Simulation summary

Task: estimate the r²SCAN result for ZrCoZn2 (No. 63).
Answer: total magnetic moment per atom 0.0 μB per atom